DFT results

1. Sr3Au8Bi (space group R3m): r2SCAN permittivity at 633 nm (ε1) -7.7, permittivity at 633 nm (ε2) 18
2. CsKVS3 (space group C2/m): r2SCAN+rVV10 distance to the next valence band 1.28 eV